RbVN2 [Fd-3m] / PBEsol / volumetric mass density 3.916 g/cc / average nearest-neighbor distance 2.190 angstrom / lattice parameter a 8.231 angstrom / avg. NN distance at the Rb site (20 neighbors) 3.473 angstrom
Hg5ZnSe5Te [Pmm2] / r2SCAN / volumetric mass density 7.481 g/cc / average nearest-neighbor distance 2.649 angstrom / lattice parameter a 4.348 angstrom / lattice constant b 4.369 angstrom / length of lattice vector c 18.59 angstrom / avg. NN distance at the Hg site (4 neighbors) 2.694 angstrom
LuYMg6 [P4/mmm] / r2SCAN / volumetric mass density 3.439 g/cc / average nearest-neighbor distance 3.254 angstrom / lattice parameter a 4.625 angstrom / length of lattice vector c 9.248 angstrom / avg. NN distance at the Mg site (12 neighbors) 3.270 angstrom
La2W [I4/mmm] / r2SCAN / volumetric mass density 8.566 g/cc / average nearest-neighbor distance 3.087 angstrom / lattice parameter a 3.509 angstrom / length of lattice vector c 14.54 angstrom / avg. NN distance at the La site (14 neighbors) 3.750 angstrom